Al in Fm-3m, no. 225, F atom adsorption on the (111) surface, F adsorbed mid-terrace on unreconstructed vicinal (332), coordinated to 1 terrace Al, close-packed B-type steps (triangular microfacet), terrace width 13.1 Å, one F per 8.5 Å of step / DFT-PBEsol / height above the unrelaxed terrace: 2.27 Å / shortest F-Al distance: 1.69 Å
Cu in Fm-3m, no. 225, Br atom adsorption on the (111) surface, Br adsorbed mid-terrace on unreconstructed vicinal (332), coordinated to 2 terrace Cu, close-packed B-type steps (triangular microfacet), terrace width 11.7 Å, one Br per 7.6 Å of step / DFT-PBEsol / height above the unrelaxed terrace: 2.01 Å / shortest Br-Cu distance: 2.42 Å
Rh in Fm-3m, no. 225, N atom adsorption on the (111) surface, N in a mid-terrace fcc site on unreconstructed vicinal (332), coordinated to 3 terrace Rh, close-packed B-type steps (triangular microfacet), terrace width 12.3 Å, one N per 8.0 Å of step / DFT-PBEsol / height above the unrelaxed terrace: 1.11 Å / shortest N-Rh distance: 1.89 Å